DFT results

## CsKIn2Pb2 (P4mm), +3.38% shear strain between [100] and [001]
DFT (PBEsol) results
strain energy per atom: 0.726 meV per atom
shear stress σ_s: 0.185 GPa